compound & case & theory & remark & product desorption energy [eV] \\
\hline
methylated amorphous SiO2 with 2.8 × 10¹⁴ Si-CH3/cm² and 1.4 × 10¹⁴ OH/cm² (SiOCH model) & reaction O-H* + Mn(EtCp)2 → O-Mn(EtCp)* + EtCpH (Mn(EtCp)2 = bis(ethylcyclopentadienyl)manganese), in-plane cell area 1.45 nm² & rev-vdW-DF2//r²SCAN+rVV10 & not checked against measurements; one patch of a glass that a learned potential made; the slab may have a lower form & 0.77 \\